Task: estimate the HSE06+D3(BJ) result for P₂Se₃ (P3̄m1, #164) (remark: doubtful).
Answer: direction-averaged hole mass mh (harmonic mean) 0.268 mₑ